Computed values

Formula	Space group	System	Theory	Remark	Result
Mg2Zn2S3O	Cm	-	r2SCAN+D4	-	mean electronic relative permittivity 4.541; long-wavelength refractive index (mean over directions) 2.131
AlCd<sub>2</sub>LiSe<sub>4</sub>	I-4, No. 82	at 8 GPa	HSE06	-	calculated smallest direct gap 3.090 eV
TiZrHf<sub>2</sub>O<sub>8</sub>	Cmm2, No. 35	+1.2% biaxial strain in the (001) plane	PBEsol	-	energy relative to the unstrained cell 3.826 meV/atom; mean in-plane stress, positive in tension 4.193 GPa
CaMg<sub>3</sub>	Fm-3m, No. 225	-	rSCAN	-	volume 26.1 Å³ per atom
In<sub>4</sub>N<sub>2</sub>PSb	P3m1, No. 156	-1% biaxial strain in the (0001) plane	GAM	-	lowest optical phonon at the zone centre (negative if imaginary) 30.96 cm⁻¹
Sn<sub>2</sub>ZnCrO<sub>6</sub>	R3, No. 146	-	PBEsol	without LO-TO splitting	top optical phonon 512 cm⁻¹
Mg<sub>2</sub>SiGeO<sub>6</sub>	C2/m, No. 12	-	WC	-	energy of formation -2.38 eV per atom
ZnCu<sub>2</sub>Ni	Fm-3m, No. 225	-	HISS	-	calculated band gap 0.00 eV
NiB	Cmcm, No. 63	-4.5% uniaxial strain along [010], other dimensions held	MACE-MPA-0 (machine-learned potential)	-	lowest optical phonon at the zone centre (negative if imaginary) 234.3 cm⁻¹
Mg4ZnS5	I-4m2	on the lattice of Mg4ZnSe5	HSE06	-	calculated band gap 3.47 eV
ZrYB<sub>4</sub>	P6/mmm, No. 191	1 + 1 superlattice	TM	-	volume 10.9 Å³ per atom
Ti3MoAl2	P4/mmm	-	r2SCAN	-	energy of formation -0.38 eV per atom
MgCd2Zn3S6	P3m1	-	r2SCAN	-	mean electron mass 0.20 electron masses
InPd<sub>2</sub>Pt	P4/mmm, No. 123	-	LDA	without LO-TO splitting	top optical phonon 207 cm⁻¹
InSb3N2As2	P3m1	-	PET-MAD-S 1.6 (machine-learned potential)	-	volume 27.5 Å³ per atom
Ag<sub>2</sub>LiPd<sub>3</sub>Sc<sub>6</sub>	Immm, No. 71	-	HISS	-	density of states within about 0.4 eV of the Fermi level 0.516 states/eV per atom; energy of mixing from Sc2PdAg and Sc2PdLi in the Fm-3m structure -2.038 meV/atom
PbGaIO<sub>6</sub>	P312, No. 149	-0.5% biaxial strain in the (0001) plane	r2SCAN	-	strain normal to the (0001) plane 0.512 %
LiYBr4	C2/m	-	GAM	doubtful: it includes the strain energy of another functional's geometry	energy of formation -1.68 eV per atom
MgY2GeO6	R-3	-	r2SCAN	-	volume 10.9 Å³ per atom
Ag<sub>6</sub>AsPS<sub>8</sub>	Pm, No. 6	-1.6% uniaxial strain along [100]	PBEsol	-	volume 21.0 Å³ per atom
Hf<sub>3</sub>Si	Pm-3m, No. 221	-	PET-OMat-S (machine-learned potential)	-	volume 19.4 Å³ per atom
half-Heusler BiPdLu	-	-	optB86b-vdW+U	without LO-TO splitting	top optical phonon 146 cm⁻¹
Cu<sub>2</sub>PdCoN	P4/mmm, No. 123	-	r2SCAN	-	lattice constant a 3.912 Å; longest distance from N to its first shell of neighbours 1.956 Å
GaInYSc	P4mm, No. 99	on the lattice of LaYInGa	PBEsol	-	resistivity times mean free path, ρλ (in the basal plane) 15.23 10⁻¹⁶ Ω m²; resistivity times mean free path, ρλ (along c) 17.40 10⁻¹⁶ Ω m²